DFT-LDA run on MnZn (#221), (110) slab, 6.2 Å thin film (remark: doubtful: it includes the strain energy of another functional's geometry) finished: surface energy = 2.16 J m-2
SCAN run on ZrPtGe₂ (#31) finished: D(E) averaged from about 0.2 eV below to about 0.2 eV above EF = 0.390 states/eV per atom
DFT (PBEsol) run on Sn₃Si₅ (#215) finished: reciprocal of the direction-averaged inverse hole effective mass = 0.159 mₑ, shear modulus (VRH average) = 41.97 GPa, VRH Young's modulus = 104.5 GPa, highest zone-center phonon frequency of the computed cell = 424.0 cm-1, mixing enthalpy (reference states: Si and Sn, both in space group Fd-3m) = 134.7 meV per atom, ν (Hill average) = 0.244
r2SCAN meta-GGA run on Sn4SiGe5 (Imm2), Sb substituting for Sn (site 2 of 4), 12.5% Sb finished: D(E) averaged from about 0.4 eV below to about 0.4 eV above EF = 0.166 states/eV per atom